{"compound": "mercury(II) hydroxide fluoride", "space_group": "Pmn21", "method": "r²SCAN+rVV10", "remark": "without LO-TO splitting", "highest Γ-point phonon frequency [cm⁻¹]": 3365}